Computed values

1. CoCu$_{4}$ (100) surface in C2/m, monoclinic, 10.9 Å film: GGA-PBEsol surface energy 2.10 J/m²
2. TiTaAl6 in Cmmm, Sn substituting for Al (site 3 of 3), under +1.5% of biaxial strain in the (001) plane ({110} on the underlying tetragonal axes), 1 in 24: DFT-LDA lattice constant a 5.435 Å, lattice constant b 8.615 Å, lattice constant c 5.379 Å, mean distance from the doped site to its 12 nearest neighbours 2.864 Å, change in volume per atom 0.644 %
3. In$_{3}$AsP$_{2}$ in Cmc2$_{1}$, orthorhombic: WC calculated band gap 0.27 eV
4. Zr3N2 in R-3c, (0001) surface, 10.4 Å film: PET-MAD-S 1.6 (machine-learned potential) surface energy 2.57 J/m²
5. TiTaW$_{2}$ in P$\bar{3}$m1, trigonal: r²SCAN density of states within about 0.4 eV of the Fermi level 0.976 states/eV per atom
6. TiSi2, (001) film, about 11 Å thick: r²SCAN work function 3.65 eV
7. delta-AuSn in P6$_{3}$/mmc, hexagonal, lead at the tin position (Pb$_{\mathrm{Sn}}$), 1 in 16: r²SCAN substitution energy 0.05 eV
8. BaSrPt10 in P6/mmm: MACE-MPA-0 (machine-learned potential) elastic Debye temperature 248.2 K
9. ordered Mg$_{0.5}$Cd$_{0.25}$Hg$_{0.25}$Te (010) surface in Cm, monoclinic, 9.3 Å film: GGA-PBE ionization energy 5.50 eV
10. TaC in F-43m, (110) surface, 11.8 Å film: PET-OMat-S (machine-learned potential) surface energy 2.02 J/m²; vs observed: TaC (phase not stated): mean surface energy 1.29 J/m² (1373 K)
11. CuSn3O4 in P4mm, Bi substituting for Cu, 1 in 4: DFT-LDA (remark: doubtful: the average over energy may be far from the value at the Fermi level itself, and can even change the other way) density of states within about 0.4 eV of the Fermi level 0.114 states/eV per atom
12. KAu4Sn2 in I4/mcm, Rb substituting for K, 1 in 4: r2SCAN+rVV10 (remark: doubtful) density of states within about 0.4 eV of the Fermi level 0.329 states/eV per atom
13. AgPb, (110) film, about 13 Å thick: BLYP work function 3.67 eV
14. Ta$_{4}$NbVN$_{6}$ in P3, trigonal: GGA-PBEsol density of states within about 0.4 eV of the Fermi level 0.190 states/eV per atom, energy of mixing from Ta5VN6 and Nb5VN6 in the P-6 structure -4.626 meV/atom
15. ZnSnPAs in P3m1, trigonal, neutral tin vacancy (V$_{\mathrm{Sn}}$), 36-atom cell: GGA-PBEsol mean outward shift of the defect site's first shell of neighbours -0.294 Å, largest shift of a host atom 0.404 Å
16. TiNbCN in P3m1, (11-20) surface, 5.9 Å film: GGA-PBEsol surface energy 2.65 J/m²
17. wurtzite ZnO in P63mc, (10-10) surface, 8.4 Å film: HSE06@PBE calculated band gap 2.68 eV; vs observed: bulk ZnO (wurtzite, P63mc): band gap 3.2 eV
18. ordered Sn$_{0.2}$Si$_{0.8}$ in C2/m, monoclinic, gallium at the silicon position (Ga$_{\mathrm{Si}}$) (site 2 of 4), 1 in 24: GGA-PBE calculated gap between filled and empty levels 0.000 eV
19. ordered W$_{0.5}$Mo$_{0.5}$Se$_{2}$ in P$\bar{6}$m2, hexagonal, arsenic at the selenium position (As$_{\mathrm{Se}}$) (next to 3 W), 1 in 16: PBE+D3(BJ) lattice constant a 3.289 Å, lattice constant c 12.57 Å, mean distance from the doped site to its 3 nearest neighbours 2.531 Å, change in volume per atom -0.938 %
20. Cd$_{2}$PI (11$\bar{2}$0) surface in R3m, rhombohedral, 6.5 Å film: PBE+D3 surface energy 0.42 J/m²
21. Nb$_{3}$CN$_{2}$ in Amm2, orthorhombic, neutral carbon self-interstitial (C$_{\mathrm{i}}$), 30-atom cell: r²SCAN density of states within about 0.4 eV of the Fermi level 0.233 states/eV per atom
22. ordered PbS$_{0.8}$Se$_{0.2}$ in R$\bar{3}$m, rhombohedral: GGA-PBE (remark: doubtful: it includes the strain energy of another functional's geometry) formation energy -0.55 eV per atom
23. magnesium monoxide (110) surface, 19.3 Å film: DFT-LDA (remark: doubtful: it includes the strain energy of another functional's geometry) surface energy 2.63 J/m²; vs observed: MgO (Fm-3m): mean surface energy 1 J/m² (298 K, in vacuum)
24. ordered In$_{0.5}$Ga$_{0.5}$S$_{0.25}$Se$_{0.75}$ in P3m1, trigonal, zinc at the gallium position (Zn$_{\mathrm{Ga}}$) (site 2 of 2), 1 in 8: PBE+D3(BJ) lattice constant a 3.875 Å, lattice constant c 16.05 Å, mean distance from the doped site to its 4 nearest neighbours 2.505 Å, change in volume per atom -0.993 %